At the rev-vdW-DF2 level, breakdown of Rh(C2H4)(CO)2 already adsorbed on rhodium (111) into Rh(CO)2* and C2H4* (remark: this method missed its lab check; DFT didn't follow the whole path) shows an activation barrier relative to the adsorbed reactant of 0.71 eV.
According to rev-vdW-DF2, the surface reaction AlClF2_ads → AlClF_ads + F_ads on RhAl(110), Al/Rh termination (remark: this method missed its lab check) has an activation barrier relative to the adsorbed reactant of 0.64 eV and a transition-state energy relative to the gas-phase reactant of -1.39 eV.
At the r2SCAN+rVV10//rev-vdW-DF2 level, the reaction SiClI2* → SiClI* + I* on Si-terminated TaSi2(10-12) (remark: the same calculation in rev-vdW-DF2 missed its lab check) shows an activation barrier relative to the adsorbed reactant of 0.08 eV.
According to rev-vdW-DF2, the reaction Mo((CH3)3CN)* → Mo(CH3C(CH2)(CH3)N)* + H* on Mo(110) (remark: this method missed its lab check; a bond is so stretched that an adsorbate may be little more than its pieces; a ligand is bound by another atom than usual; the barrier may be too low, as DFT didn't follow the whole path) has an activation barrier relative to the adsorbed reactant of 0.76 eV.
According to RPBE//rev-vdW-DF2, the reaction CH2CHCCH* → CHCHCCH* + H* on Al-terminated θ-CuAl2(001) has an activation barrier relative to the adsorbed reactant of 0.97 eV and a transition-state energy relative to the gas-phase reactant of -0.83 eV.
At the optB88-vdW//rev-vdW-DF2 level, MoN(PF3)2* → Mo(PF3)2* + N* on the Mo/N-terminated β-Mo2N(001) surface (remark: the same calculation in rev-vdW-DF2 missed its lab check) shows an activation barrier relative to the adsorbed reactant of 0.46 eV.
According to optB88-vdW//rev-vdW-DF2, Al(CH3CH(CH2)CH3)(Me-amd)(ads) → Al(CH3CH(CH2)CH3)(ads) + Me-amd(ads) on IrAl(110) (Al/Ir termination) (Me-amd: N,N'-dimethylacetamidinate) (remark: the same calculation in rev-vdW-DF2 missed its lab check) has an activation barrier relative to the adsorbed reactant of 0.78 eV.
At the RPBE//rev-vdW-DF2 level, the reaction NHCH2CH2N* → NCH2CH2N* + H* on Al/Ni-terminated NiAl(110) shows an activation barrier relative to the adsorbed reactant of 1.09 eV.